Computed values

- TiPt4Zn2Al (space group P4/mmm): DFT (PBEsol) elastic shear modulus 86 GPa, tensile modulus 227 GPa
- trigonal Mg₆SnO₃ (space group P3̄m1): phonons alone in r2SCAN, at 300 K electron MFP at room temperature from r²SCAN 14.7 nm
- monoclinic Ba₂SrMoO₆ (space group P2₁/c): r2SCAN+U density 5.83 g cm⁻³, E_compound − E_competing phases -19 meV atom⁻¹
- cubic Zn₄Ga₃B₃O₁₃ (space group P4̄3n): r2SCAN meta-GGA atomic volume 11.0 Å³/atom
- orthorhombic Cs₂CdSnTe₄ (space group Fddd): HSE06 hybrid DFT calculated lowest direct bandgap 1.65 eV, calculated band gap with SOC 1.42 eV
- tetragonal Co₂AlGe₂ (space group P4/nmm): r2SCAN+rVV10 maximum on-site magnetic moment 0.80 Bohr magnetons, magnetic polarization J 0.00 T, modulus of the electron spin polarization P(E_F) 0.00 %, E(lowest non-FM order) − E(FM) -4 meV per magnetic atom
- orthorhombic La₃Ni₂O₇ (space group Cmcm): r2SCAN+U density 7.06 g cm⁻³, E_compound − E_competing phases 5 meV atom⁻¹, DOS at the Fermi level 0.12 per eV per atom
- triclinic Tl₅VO₅ (space group P1): DD-r2SCANH with spin-orbit coupling calculated E_gap 2.52 eV
- hexagonal YZrNbB₆ (space group P6mm): r2SCAN meta-GGA net magnetic moment μ 0.00 Bohr magnetons per atom
- Cu3Ti2O6 (space group C2/m): r2SCAN+U (remark: the magnetic order is undecided) net magnetic moment μ 0.00 Bohr magnetons per atom
- Ca4CrV3O12 (space group P-1): derived from Berry phases for the Born charges (r2SCAN+U) max. principal BEC of V 10.30 e
- rhombohedral K₆(O₂)Br₄ (space group R3̄c), element: O: BSE on r2SCAN Bethe-Salpeter exciton binding energy E_b of the first O 1s absorption peak 2.3 eV, X-ray linear dichroism (XLD) at the oxygen K edge 15.12 Mb
- orthorhombic YRe₄Si₂ (space group Cmmm): r2SCAN+rVV10 elastic shear modulus 109 GPa, tensile modulus 276 GPa
- rhombohedral YbOs₃PtSb₁₂ (022̄1) (space group R3̄): r2SCAN meta-GGA specific surface energy 0.95 J m-2
- triclinic Sm₂Hg₂W₃O₁₂(SO₄) (space group P1): HSE06 hybrid DFT (remark: 4f levels left out) calculated E_gap 3.92 eV
- orthorhombic Cu₂ZnTi₂Ta₂O₁₂ (space group Pnn2): r2SCAN+U net magnetic moment μ 0.00 Bohr magnetons per atom